Simulation summary

We ran DFT-r2SCAN on an O atom (bonded to 1 In, 1 Ga and 1 Zn; 3.56 Å from the defect) at an O vacancy (charge +2; the missing O was bonded to 1 Ga and 2 Zn; nearest metals Zn at 2.3 Å, Zn at 3.0 Å, Ga at 3.4 Å, Zn at 3.5 Å and Ga at 3.6 Å) in amorphous form of InGaZnO$_4$ (remark: such values missed their lab check; a learned potential made the glass; includes a lasting rearrangement of the glass) and found that its ¹⁷O quadrupole coupling C_Q (eQV_zz/h) is 3.99 MHz and its asymmetry η$_Q$ of the quadrupole coupling tensor is 0.76.